freestanding (001)-oriented Hf₀.₅Zr₀.₅O₂ thin film 2 cation layers thick, cut from the ferroelectric orthorhombic Pca2_1 phase, polar axis c, Hf and Zr in alternate planes, with 1 × (F⁻ added on the positive face and O replaced by F on the negative face) per 26 Å² cell | one-shot HSE06 on r2SCAN+rVV10 orbitals and geometries (remark: not checked against measurements; it may have no barrier to the lower form; only metastable; the k-mesh can miss a band edge) | χ (bulk CBM, P⁺ surface) 2.70 eV | E_ea relative to the bulk conduction-band edge (negatively polarised face) 2.67 eV
a free-standing (010) film of 6 cation layers cut from antipolar orthorhombic (Pbca) ZrO2, indexed on a 10.1 × 5.3 × 5.1 Å cell, at +3% biaxial strain, bare | r2SCAN+rVV10 (remark: not checked against measurements; it may have no barrier to the lower form; only metastable; the k-mesh can miss a band edge) | depth of the bulk conduction band minimum below the mean vacuum level of the two faces 4.08 eV
polar o-HfO₂ (010) (bulk Pmn2_1, free-standing slab, 8 cation layers), indexed on a 3.4 × 5.1 × 3.8 Å cell, bare | one-shot HSE06 on r2SCAN+rVV10 orbitals and geometries (remark: not checked against measurements; it may have no barrier to the lower form; only metastable; the k-mesh can miss a band edge) | depth of the bulk conduction band minimum below the mean vacuum level of the two faces 3.09 eV